DFT results

orthorhombic LaRh$_2$Al$_{10}$ [No. 63]; DFT (r2SCAN); elastic constant (C44) 71.2 GPa; elastic constant (C55) 78.4 GPa; elastic constant (C66) 72.7 GPa
monoclinic La$_6$Bi$_3$Te$_2$Se [No. 12]; r2SCAN+rVV10; elastic constant (C46) -10.4 GPa
tetragonal ZrIrPt$_2$ [No. 123]; DFT (r2SCAN); elastic constant (C11) 390 GPa; elastic constant (C12) 187 GPa; elastic constant (C13) 195 GPa; elastic constant (C33) 386 GPa; elastic constant (C44) 155 GPa; elastic constant (C66) 142 GPa
Sc3Ir4Ga [Pmmm]; DFT (r2SCAN); elastic constant (C11) 259 GPa; elastic constant (C12) 158 GPa; elastic constant (C13) 155 GPa; elastic constant (C22) 296 GPa; elastic constant (C23) 124 GPa; elastic constant (C33) 312 GPa